We ran r2SCAN+U on La2MnO5 (space group P21/c) and found that its average electron effective mass is 0.89 m_e.